First-principles data

Within r²SCAN+rVV10, TlAu3Ti6 [P-6m2, #187] is found to have a formation energy of -0.03 eV/atom.
Within r²SCAN+U, PbCo7F16 [C2] is found to have a formation energy of -2.34 eV/atom.
Within r2SCAN, Al10Ni5Fe4 [R-3m, #166] is found to have a formation energy of -0.45 eV/atom.
PdZn2O3 [P42/mmc, #131] was studied in HSE06, where its formation energy equals -1.18 eV/atom.
Within r²SCAN+rVV10, HgZn3O4 [C2] is found to have a formation energy of -1.31 eV/atom.
NaPd2B2 [Fddd] was studied in r2SCAN, where its formation energy equals -0.02 eV/atom.
W2CrO9 [P-1, #2] was studied in r²SCAN+rVV10, where its formation energy equals -2.09 eV/atom.
Ni2CsSb2 [I4/mmm, #139] was studied in r²SCAN+rVV10, where its formation energy equals -0.26 eV/atom.
Within r2SCAN, Pt3Rh13Ta4 [P4/mmm, #123] is found to have a formation energy of -0.53 eV/atom.
Within r2SCAN, α-bismuth stannate [Cc, #9] is found to have a formation energy of -1.63 eV/atom.
Within r2SCAN, Al2GaMn [I4/mmm, #139] is found to have a formation energy of -0.18 eV/atom.
Within r2SCAN, IrAs2 (iridium diarsenide) [P2/c, #13] is found to have a formation energy of -0.54 eV/atom.
Within r²SCAN+rVV10, LaRh2As [Cmcm] is found to have a formation energy of -1.00 eV/atom.
Within r2SCAN, Pt4Co5Mn [Cmcm, #63] is found to have a formation energy of -0.19 eV/atom.
Within r2SCAN, Cu2MgTiO4 [C2/c] is found to have a formation energy of -2.20 eV/atom.
B3P2N [Cmc21, #36] was studied in HSE06+D3, where its formation energy equals -0.51 eV/atom.
Within r2SCAN, AuPtRu3Ti3 [P2/m, #10] is found to have a formation energy of -0.62 eV/atom.
Within r2SCAN, Mg12TeS11 [P2/m, #10] is found to have a formation energy of -1.59 eV/atom.
TiMn2Ca2Sr4Ge3O18 [P-3, #147] was studied in r2SCAN, where its formation energy equals -2.66 eV/atom.
Within r2SCAN, Cs2Mg5B12F48 [P-1, #2] is found to have a formation energy of -3.27 eV/atom.
PtBa4Se3 [Pm-3m, #221] was studied in r²SCAN+rVV10, where its formation energy equals -1.96 eV/atom.
Within r²SCAN+rVV10, CsZr2Au3Ga3 [P-6m2] (no spin) is found to have a formation energy of -0.54 eV/atom.
Within r2SCAN, Ba2ZnB2O6 [R-3m, #166] is found to have a formation energy of -2.72 eV/atom.
Cs4Ge9 [I4mm, #107] was studied in HSE06, where its formation energy equals -0.16 eV/atom.
Within r²SCAN+rVV10, TcSn7InAg15Se8S16 [P1, #1] is found to have a formation energy of -0.27 eV/atom.
Sn3Al4Ga6Mg3P16 [P-43n, #218] was studied in r2SCAN, where its formation energy equals -0.52 eV/atom.
Within r2SCAN, Cs2KYH6 [Fm-3m] is found to have a formation energy of -0.40 eV/atom.
Mn3PdO8·4H2O [P-1, #2] was studied in r²SCAN+rVV10, where its formation energy equals -1.30 eV/atom.
Al3In3SiS8 [P4222, #93] was studied in r²SCAN+rVV10, where its formation energy equals -0.94 eV/atom.
SiTe2 (silicon ditelluride) [P63mc, #186] was studied in r²SCAN+rVV10, where its formation energy equals 0.04 eV/atom.
Within r2SCAN, BaZr16C12O8 [R-3m] is found to have a formation energy of -1.85 eV/atom.
Bi2GeTeO8 [P-1, #2] was studied in r2SCAN, where its formation energy equals -1.38 eV/atom.